First-principles data

DFT-r2SCAN gives a Zn atom (neighbours O at 1.92, 2.00, 2.05 and 2.05 Å; H at 1.90 Å; nearest metal Ga at 3.00 Å; 1.9 Å from the defect) at interstitial H (charge 0; as H on metal; nearest metals Zn at 1.9 Å, In at 2.1 Å, In at 2.4 Å, Zn at 2.8 Å and In at 3.3 Å) in amorphous oxide with a metal composition of In:Ga:Zn = 3:1:2 (remark: a learned potential made the glass; the structure isn't a minimum in HSE06; the isotropic part lacks core polarization; this form is never the stable one in HSE06) an isotropic ⁶⁷Zn hyperfine coupling of -27.9 MHz, a principal ⁶⁷Zn hyperfine value (smallest in size) of -17.1 MHz, a principal ⁶⁷Zn hyperfine value (middle in size) of -28.6 MHz and a principal ⁶⁷Zn hyperfine value (largest in size) of -37.9 MHz.
DFT-r2SCAN gives a Zn atom (neighbours O at 1.97, 2.02, 2.03 and 2.03 Å; nearest metal Zn at 2.69 Å; 5.11 Å from the defect) at an O vacancy (charge +1; the missing O was bonded to 1 In and 3 Zn; nearest metals Zn at 1.9 Å, Zn at 2.0 Å, Zn at 2.1 Å, In at 2.2 Å and Zn at 3.1 Å) in amorphous indium-zinc oxide (1:3 In:Zn) (remark: not checked against measurements; a learned potential made the glass; it may ionize in a larger cell; the isotropic part lacks core polarization; this form is never the stable one in HSE06) an isotropic ⁶⁷Zn hyperfine coupling of 10.6 MHz, a principal ⁶⁷Zn hyperfine value (smallest in size) of 10.1 MHz, a principal ⁶⁷Zn hyperfine value (middle in size) of 10.3 MHz and a principal ⁶⁷Zn hyperfine value (largest in size) of 11.5 MHz.
HSE06 on r2SCAN geometries gives a Zn atom (neighbours O at 1.84, 1.89 and 2.13 Å; nearest metal Ga at 2.72 Å; 2.14 Å from the defect) at an O vacancy holding one H (charge 0; as H on metal; the missing O was bonded to 2 Ga and 2 Zn; nearest metals Ga at 1.6 Å, Ga at 1.7 Å, Zn at 2.1 Å, Zn at 2.4 Å and Zn at 2.9 Å) in amorphous gallium-zinc oxide (1:1 Ga:Zn) (remark: not checked against measurements; a learned potential made the glass; the isotropic part lacks core polarization; this form is never the stable one in HSE06) an isotropic ⁶⁷Zn hyperfine coupling of 107 MHz, a principal ⁶⁷Zn hyperfine value (smallest in size) of 97.0 MHz, a principal ⁶⁷Zn hyperfine value (middle in size) of 100 MHz and a principal ⁶⁷Zn hyperfine value (largest in size) of 123 MHz.
DFT-r2SCAN predicts that a Zn atom (neighbours O at 1.94, 2.00, 2.03 and 2.09 Å; H at 1.72 Å; nearest metal Zn at 2.85 Å; 1.72 Å from the defect) at interstitial H (charge 0; as H on metal; nearest metals Zn at 1.7 Å, In at 2.1 Å, In at 2.7 Å, In at 3.1 Å and Ga at 3.3 Å) in am-InGaZnO4 (remark: a learned potential made the glass; the structure isn't a minimum in HSE06; the isotropic part lacks core polarization; this form is never the stable one in HSE06) has an isotropic ⁶⁷Zn hyperfine coupling of -33.6 MHz, a principal ⁶⁷Zn hyperfine value (smallest in size) of -19.6 MHz, a principal ⁶⁷Zn hyperfine value (middle in size) of -32.2 MHz and a principal ⁶⁷Zn hyperfine value (largest in size) of -48.9 MHz.
LAK on r2SCAN geometries predicts that a Zn atom (neighbours O at 1.89, 1.93, 2.01 and 2.05 Å; nearest metal In at 3.08 Å; 4.38 Å from the defect) at an O vacancy (charge +1; the missing O was bonded to 1 Ga and 3 Zn; nearest metals Ga at 1.7 Å, Zn at 2.1 Å, Zn at 2.4 Å, Zn at 2.7 Å and Zn at 3.3 Å) in amorphous In-Ga-Zn oxide (In:Ga:Zn = 1:3:6) (remark: not checked against measurements; a learned potential made the glass; the isotropic part lacks core polarization; this form is never the stable one in HSE06) has an isotropic ⁶⁷Zn hyperfine coupling of 22.1 MHz, a principal ⁶⁷Zn hyperfine value (smallest in size) of 21.0 MHz, a principal ⁶⁷Zn hyperfine value (middle in size) of 21.4 MHz and a principal ⁶⁷Zn hyperfine value (largest in size) of 23.9 MHz.
HSE06 on r2SCAN geometries gives a Zn atom (neighbours O at 1.88, 1.90 and 1.99 Å; nearest metal Zn at 2.75 Å; 2.03 Å from the defect) at an O vacancy (charge +1; the missing O was bonded to 2 In and 2 Zn; nearest metals In at 2.0 Å, Zn at 2.0 Å, In at 2.5 Å, Zn at 2.6 Å and Zn at 3.5 Å) in amorphous oxide with a metal composition of In:Ga:Zn = 1:1:2 (remark: not checked against measurements; a learned potential made the glass; the isotropic part lacks core polarization; this form is never the stable one in HSE06) an isotropic ⁶⁷Zn hyperfine coupling of -8.2 MHz, a principal ⁶⁷Zn hyperfine value (smallest in size) of 0.3 MHz, a principal ⁶⁷Zn hyperfine value (middle in size) of -10.1 MHz and a principal ⁶⁷Zn hyperfine value (largest in size) of -14.8 MHz.
DFT-r2SCAN gives a Zn atom (neighbours O at 1.92, 1.94, 2.03 and 2.14 Å; H at 1.83 Å; nearest metal Zn at 2.79 Å; 1.83 Å from the defect) at interstitial H (charge 0; as H on metal; nearest metals Zn at 1.7 Å, Zn at 1.8 Å, Zn at 1.9 Å, Zn at 2.8 Å and Zn at 3.5 Å) in amorphous Ga-Zn oxide (Ga:Zn = 1:2) (remark: a learned potential made the glass; the structure isn't a minimum in HSE06; the isotropic part lacks core polarization; this form is never the stable one in HSE06) an isotropic ⁶⁷Zn hyperfine coupling of -7.7 MHz, a principal ⁶⁷Zn hyperfine value (smallest in size) of 0.8 MHz, a principal ⁶⁷Zn hyperfine value (middle in size) of -8.7 MHz and a principal ⁶⁷Zn hyperfine value (largest in size) of -15.3 MHz.
HSE06 on r2SCAN geometries gives a Zn atom (neighbours O at 1.92, 1.96, 1.96 and 2.07 Å; H at 1.79 Å; nearest metal Zn at 2.93 Å; 1.79 Å from the defect) at interstitial H (charge 0; as H on metal; nearest metals Zn at 1.7 Å, Zn at 1.8 Å, In at 2.3 Å, In at 2.7 Å and Zn at 3.5 Å) in amorphous indium-zinc oxide (1:2 In:Zn) (remark: a learned potential made the glass; the isotropic part lacks core polarization; this form is never the stable one in HSE06) an isotropic ⁶⁷Zn hyperfine coupling of -44.4 MHz, a principal ⁶⁷Zn hyperfine value (smallest in size) of -33.2 MHz, a principal ⁶⁷Zn hyperfine value (middle in size) of -44.7 MHz and a principal ⁶⁷Zn hyperfine value (largest in size) of -55.3 MHz.
HSE06 on r2SCAN geometries gives a Zn atom (neighbours O at 1.89, 1.92 and 2.11 Å; nearest metal Ga at 3.00 Å; 2.21 Å from the defect) at an O vacancy holding one H (charge 0; as H on metal; the missing O was bonded to 2 Ga and 1 Zn; nearest metals Ga at 1.7 Å, Ga at 2.0 Å, Zn at 2.2 Å, Ga at 3.3 Å and Ga at 3.3 Å) in amorphous oxide with a metal composition of In:Ga:Zn = 1:4:1 (remark: not checked against measurements; a learned potential made the glass; it may ionize in a larger cell; the isotropic part lacks core polarization; this form is never the stable one in HSE06) an isotropic ⁶⁷Zn hyperfine coupling of 77.7 MHz, a principal ⁶⁷Zn hyperfine value (smallest in size) of 72.0 MHz, a principal ⁶⁷Zn hyperfine value (middle in size) of 76.3 MHz and a principal ⁶⁷Zn hyperfine value (largest in size) of 84.8 MHz.
DFT-r2SCAN gives a Zn atom (neighbours O at 1.97, 2.02 and 2.03 Å; nearest metal Zn at 2.79 Å; 1.73 Å from the defect) with the most spin in its sphere at an O vacancy (charge +1; the missing O was bonded to 1 In and 2 Zn; nearest metals Zn at 1.7 Å, Zn at 2.0 Å, In at 2.4 Å, In at 3.4 Å and Zn at 3.6 Å) in amorphous indium-zinc oxide (1:1 In:Zn) (remark: not checked against measurements; a learned potential made the glass; the structure isn't a minimum in HSE06; it may ionize in a larger cell; the isotropic part lacks core polarization; this form is never the stable one in HSE06) an isotropic ⁶⁷Zn hyperfine coupling of 377 MHz, a principal ⁶⁷Zn hyperfine value (smallest in size) of 367 MHz, a principal ⁶⁷Zn hyperfine value (middle in size) of 367 MHz and a principal ⁶⁷Zn hyperfine value (largest in size) of 397 MHz.
DFT-r2SCAN gives a Zn atom (neighbours O at 1.90, 1.92 and 1.94 Å; nearest metal Ga at 2.69 Å; 5.12 Å from the defect) at an O vacancy holding one H (charge 0; as H on metal; the missing O was bonded to 3 In and 1 Ga; nearest metals In at 2.2 Å, Ga at 2.5 Å, In at 2.7 Å, In at 2.9 Å and Zn at 3.4 Å) in amorphous oxide with a metal composition of In:Ga:Zn = 5:1:6 (remark: not checked against measurements; a learned potential made the glass; it may ionize in a larger cell; the isotropic part lacks core polarization; this form is never the stable one in HSE06) an isotropic ⁶⁷Zn hyperfine coupling of 136 MHz, a principal ⁶⁷Zn hyperfine value (smallest in size) of 124 MHz, a principal ⁶⁷Zn hyperfine value (middle in size) of 127 MHz and a principal ⁶⁷Zn hyperfine value (largest in size) of 157 MHz.
DFT-r2SCAN predicts that a Zn atom (neighbours O at 1.90, 1.90 and 2.11 Å; nearest metal Ga at 2.89 Å; 2.04 Å from the defect) at an O vacancy (charge +1; the missing O was bonded to 2 Ga and 1 Zn; nearest metals Ga at 1.8 Å, Zn at 2.0 Å, Ga at 2.7 Å, Ga at 3.2 Å and Ga at 3.7 Å) in amorphous Ga-Zn oxide (Ga:Zn = 5:1) (remark: not checked against measurements; a learned potential made the glass; the isotropic part lacks core polarization; this form is never the stable one in HSE06) has an isotropic ⁶⁷Zn hyperfine coupling of 103 MHz, a principal ⁶⁷Zn hyperfine value (smallest in size) of 96.0 MHz, a principal ⁶⁷Zn hyperfine value (middle in size) of 99.0 MHz and a principal ⁶⁷Zn hyperfine value (largest in size) of 114 MHz.
DFT-r2SCAN predicts that a Zn atom (neighbours O at 1.88 and 1.89 Å; nearest metal Zn at 2.48 Å; 2.3 Å from the defect) with the most spin in its sphere at an O vacancy (charge +1; the missing O was bonded to 1 In and 3 Zn; nearest metals Zn at 1.7 Å, Zn at 2.3 Å, Zn at 2.4 Å, In at 2.6 Å and Zn at 3.3 Å) in amorphous indium-zinc oxide (1:5 In:Zn) (remark: not checked against measurements; a learned potential made the glass; the isotropic part lacks core polarization; this form is never the stable one in HSE06) has an isotropic ⁶⁷Zn hyperfine coupling of 321 MHz, a principal ⁶⁷Zn hyperfine value (smallest in size) of 310 MHz, a principal ⁶⁷Zn hyperfine value (middle in size) of 315 MHz and a principal ⁶⁷Zn hyperfine value (largest in size) of 340 MHz.
DFT-r2SCAN predicts that a Zn atom (neighbours O at 1.86, 1.99, 2.00 and 2.03 Å; H at 1.80 Å; nearest metal Zn at 3.00 Å; 1.8 Å from the defect) at an O vacancy holding two H (charge +1; as two H on metals; the missing O was bonded to 3 In and 1 Zn; nearest metals In at 2.2 Å, In at 2.2 Å, In at 2.5 Å, Zn at 2.6 Å and In at 3.3 Å) in amorphous indium-zinc oxide (2:1 In:Zn) (remark: a learned potential made the glass; the structure isn't a minimum in HSE06; the isotropic part lacks core polarization; this form is never the stable one in HSE06) has an isotropic ⁶⁷Zn hyperfine coupling of -63.5 MHz, a principal ⁶⁷Zn hyperfine value (smallest in size) of -51.4 MHz, a principal ⁶⁷Zn hyperfine value (middle in size) of -54.9 MHz and a principal ⁶⁷Zn hyperfine value (largest in size) of -84.1 MHz.
LAK on r2SCAN geometries predicts that a Zn atom (neighbours O at 1.95, 1.96, 1.98 and 2.00 Å; nearest metal Zn at 2.75 Å; 4.33 Å from the defect) at an O vacancy (charge +1; the missing O was bonded to 1 Ga and 3 Zn; nearest metals Ga at 1.7 Å, Zn at 1.8 Å, Zn at 2.8 Å, Zn at 2.8 Å and Zn at 3.1 Å) in amorphous gallium-zinc oxide (1:5 Ga:Zn) (remark: not checked against measurements; a learned potential made the glass; the isotropic part lacks core polarization; this form is never the stable one in HSE06) has an isotropic ⁶⁷Zn hyperfine coupling of 11.4 MHz, a principal ⁶⁷Zn hyperfine value (smallest in size) of 10.2 MHz, a principal ⁶⁷Zn hyperfine value (middle in size) of 10.6 MHz and a principal ⁶⁷Zn hyperfine value (largest in size) of 13.4 MHz.
DFT-r2SCAN gives a Zn atom (neighbours O at 1.94, 1.97, 2.01 and 2.05 Å; nearest metal In at 2.96 Å; 4.78 Å from the defect) at an O vacancy holding two H (charge +1; as H2; the missing O was bonded to 1 In, 1 Ga and 1 Zn; nearest metals Ga at 2.0 Å, Zn at 2.0 Å, In at 2.9 Å, Ga at 3.1 Å and Ga at 3.2 Å) in amorphous oxide with a metal composition of In:Ga:Zn = 1:2:1 (remark: not checked against measurements; a learned potential made the glass; the isotropic part lacks core polarization; this form is never the stable one in HSE06) an isotropic ⁶⁷Zn hyperfine coupling of 12.7 MHz, a principal ⁶⁷Zn hyperfine value (smallest in size) of 11.9 MHz, a principal ⁶⁷Zn hyperfine value (middle in size) of 12.3 MHz and a principal ⁶⁷Zn hyperfine value (largest in size) of 13.8 MHz.
HSE06 on r2SCAN geometries predicts that a Zn atom (neighbours O at 1.91, 1.95, 2.03 and 2.03 Å; H at 1.78 Å; nearest metal In at 2.91 Å; 1.78 Å from the defect) at an O vacancy holding two H (charge +1; as two H on metals; the missing O was bonded to 3 In and 1 Zn; nearest metals In at 2.0 Å, Zn at 2.1 Å, In at 2.3 Å, In at 2.5 Å and Zn at 3.6 Å) in amorphous oxide with a metal composition of In:Ga:Zn = 2:1:2 (remark: a learned potential made the glass; the structure isn't a minimum in HSE06; the isotropic part lacks core polarization; this form is never the stable one in HSE06) has an isotropic ⁶⁷Zn hyperfine coupling of -54.6 MHz, a principal ⁶⁷Zn hyperfine value (smallest in size) of -37.6 MHz, a principal ⁶⁷Zn hyperfine value (middle in size) of -59.7 MHz and a principal ⁶⁷Zn hyperfine value (largest in size) of -66.6 MHz.
LAK on r2SCAN geometries predicts that a Zn atom (neighbours O at 1.93, 1.96, 1.96 and 2.00 Å; H at 1.71 Å; nearest metal Ga at 2.88 Å; 1.71 Å from the defect) at interstitial H (charge 0; as H on metal; nearest metals Zn at 1.7 Å, Ga at 1.9 Å, Ga at 2.6 Å, Zn at 2.8 Å and Ga at 3.4 Å) in amorphous Ga-Zn oxide (Ga:Zn = 2:1) (remark: a learned potential made the glass; the structure isn't a minimum in HSE06; the isotropic part lacks core polarization; this form is never the stable one in HSE06) has an isotropic ⁶⁷Zn hyperfine coupling of -46.3 MHz, a principal ⁶⁷Zn hyperfine value (smallest in size) of -24.1 MHz, a principal ⁶⁷Zn hyperfine value (middle in size) of -48.3 MHz and a principal ⁶⁷Zn hyperfine value (largest in size) of -66.5 MHz.
LAK on r2SCAN geometries gives a Zn atom (neighbours O at 1.95, 2.10, 2.15, 2.16 and 2.19 Å; nearest metal Zn at 2.67 Å; 4.4 Å from the defect) at interstitial H (charge 0; as H on metal; nearest metals Zn at 1.7 Å, Zn at 1.7 Å, Zn at 3.3 Å, Ga at 3.4 Å and In at 3.5 Å) in amorphous oxide with a metal composition of In:Ga:Zn = 1:1:4 (remark: a learned potential made the glass; the structure isn't a minimum in HSE06; the isotropic part lacks core polarization; this form is never the stable one in HSE06) an isotropic ⁶⁷Zn hyperfine coupling of -12.6 MHz, a principal ⁶⁷Zn hyperfine value (smallest in size) of -11.5 MHz, a principal ⁶⁷Zn hyperfine value (middle in size) of -11.9 MHz and a principal ⁶⁷Zn hyperfine value (largest in size) of -14.5 MHz.
DFT-r2SCAN gives a Zn atom (neighbours O at 1.93, 1.99, 2.06, 2.11 and 2.14 Å; nearest metal Ga at 2.81 Å; 4.71 Å from the defect) at an O vacancy (charge +1; the missing O was bonded to 2 Ga and 1 Zn; nearest metals Ga at 1.6 Å, Zn at 1.9 Å, Ga at 2.5 Å, Ga at 3.0 Å and In at 3.5 Å) in amorphous oxide with a metal composition of In:Ga:Zn = 1:3:2 (remark: not checked against measurements; a learned potential made the glass; it may ionize in a larger cell; the isotropic part lacks core polarization; this form is never the stable one in HSE06) an isotropic ⁶⁷Zn hyperfine coupling of 24.7 MHz, a principal ⁶⁷Zn hyperfine value (smallest in size) of 24.0 MHz, a principal ⁶⁷Zn hyperfine value (middle in size) of 24.2 MHz and a principal ⁶⁷Zn hyperfine value (largest in size) of 25.8 MHz.
LAK on r2SCAN geometries gives a Zn atom (neighbours O at 1.90, 1.91, 2.07 and 2.42 Å; nearest metal Zn at 2.85 Å; 2.22 Å from the defect) at an O vacancy (charge +1; the missing O was bonded to 1 In, 1 Ga and 2 Zn; nearest metals Ga at 1.9 Å, Zn at 2.2 Å, Zn at 2.2 Å, In at 2.9 Å and Ga at 3.2 Å) in amorphous In-Ga-Zn oxide (In:Ga:Zn = 4:2:3) (remark: not checked against measurements; a learned potential made the glass; the isotropic part lacks core polarization; this form is never the stable one in HSE06) an isotropic ⁶⁷Zn hyperfine coupling of 34.3 MHz, a principal ⁶⁷Zn hyperfine value (smallest in size) of 28.9 MHz, a principal ⁶⁷Zn hyperfine value (middle in size) of 30.0 MHz and a principal ⁶⁷Zn hyperfine value (largest in size) of 44.1 MHz.
HSE06 on r2SCAN geometries gives a Zn atom (neighbours O at 1.98, 1.99, 2.09, 2.10 and 2.11 Å; nearest metal Zn at 2.86 Å; 4.25 Å from the defect) at an O vacancy holding two H (charge +1; as two H on metals; the missing O was bonded to 3 In; nearest metals In at 2.1 Å, In at 2.1 Å, In at 2.2 Å, Zn at 3.3 Å and Zn at 3.4 Å) in amorphous indium-zinc oxide (5:1 In:Zn) (remark: a learned potential made the glass; the structure isn't a minimum in HSE06; the isotropic part lacks core polarization; this form is never the stable one in HSE06) an isotropic ⁶⁷Zn hyperfine coupling of -19.6 MHz, a principal ⁶⁷Zn hyperfine value (smallest in size) of -16.0 MHz, a principal ⁶⁷Zn hyperfine value (middle in size) of -19.2 MHz and a principal ⁶⁷Zn hyperfine value (largest in size) of -23.7 MHz.